DFT results

Pca2₁ ZrO2, (011) film, -3% biaxial strain, lowest-barrier unconstrained switching path found, 32 f.u.
functional: DFT (PBEsol)
remark: not checked against measurements; the path passes a structure below both polar states
ferroelectric switching energy barrier: 8.6 meV per formula unit

orthorhombic antipolar ZrO2 (space group No. 61, Pbca) containing titanium on 12.5% of its cation sites, lattice-matched to the polar phase's (111) plane under -2% biaxial strain, own minimum-energy orientation, cation disorder from a single Zr28Ti4O64 SQS
functional: DFT (r2SCAN)
remark: not checked against measurements
shortest axis of the pseudocubic unit cell: 4.973 Å
pseudocubic lattice parameter bpc, with apc ≤ bpc ≤ cpc: 5.033 Å
largest of the three pseudocubic cell lengths: 5.215 Å

beta-Si3N4 [P63/m], Ti–B complex (Ti_Si–B_Si), charge -1, atom: N with 1 B at 1.56 Å, 1 Si at 1.70 Å and 1 Ti at 1.85 Å, 1.6 Å from the defect
functional: HSE06 ΔSCF on r2SCAN geometries
remark: such values missed their lab check
ΔEB(N 1s) relative to the same site in the perfect lattice: -1.47 eV
ΔEB(N 1s) relative to the perfect-crystal N site average: -1.78 eV

gas-phase dissociative ionization e⁻ + HfCl3(SMe) → HfCl3 + SMe⁺ (rearranged) + 2 e⁻
functional: PBE0-D3(BJ)//ωB97X-D3(BJ)
remark: not checked against measurements
reaction threshold energy from thermochemistry at 0 K: 11.82 eV